Simulation summary

r2SCAN+rVV10 run on (2×1) phase of H-covered Si(001), reaction PH3(g) + H* → PH2* + H2(g) (exchange with a surface group; the two bonds swap partners) at a surface Si atom, surface cell area 2.36 nm² finished: P-Si distance at the transition state (a bond that the reaction forms) = 2.37 Å, H-H distance at the transition state (a bond that the reaction forms) = 1.24 Å, P-H distance at the transition state (a bond that the reaction breaks) = 1.55 Å, Si-H distance at the transition state (a bond that the reaction breaks) = 1.78 Å, lower bound on the transition state's imaginary frequency = 1390 cm-1